Calculated properties

When gaseous SnMe(NMe2)2 (name: bis(dimethylamido)(methyl)tin) is calculated with binary-encounter-Bethe (BEB) theory on G0W0 levels//ωB97X-D3(BJ) (remark: not checked against measurements), the electron energy at the peak of the ionization cross section is 68 eV. We ran binary-encounter-Bethe (BEB) theory on G0W0 levels//ωB97X-D3(BJ) on gaseous c-C4H6F2 (name: 1,1-difluorocyclobutane) (remark: not checked against measurements) and found that its electron energy at the peak of the ionization cross section is 90 eV. We ran binary-encounter-Bethe (BEB) theory on G0W0 levels//ωB97X-D3(BJ) on gaseous Si(iBu)F2 (name: difluoro(isobutyl)silicon) (remark: not checked against measurements) and found that its electron energy at the peak of the ionization cross section is 82 eV. When gaseous IF6 (name: iodine hexafluoride) is calculated with binary-encounter-Bethe (BEB) theory on G0W0 levels//ωB97X-D3(BJ) (remark: not checked against measurements), the electron energy at the peak of the ionization cross section is 115 eV. When gaseous Ge(SH)2 (name: bis(sulfanyl)germanium) is calculated with binary-encounter-Bethe (BEB) theory on G0W0 levels//ωB97X-D3(BJ) (remark: not checked against measurements), the electron energy at the peak of the ionization cross section is 56 eV. We ran binary-encounter-Bethe (BEB) theory on G0W0 levels//ωB97X-D3(BJ) on gaseous SiMe(OEt) (name: ethoxo(methyl)silicon) (remark: not checked against measurements) and found that its electron energy at the peak of the ionization cross section is 71 eV. When gaseous NH2I (name: iodoamine) is calculated with binary-encounter-Bethe (BEB) theory on G0W0 levels//ωB97X-D3(BJ) (remark: not checked against measurements), the electron energy at the peak of the ionization cross section is 62 eV. When gaseous SiH3(dmp) (name: (3-dimethylaminopropyl)silane) is calculated with binary-encounter-Bethe (BEB) theory on G0W0 levels//ωB97X-D3(BJ) (remark: not checked against measurements), the electron energy at the peak of the ionization cross section is 70 eV.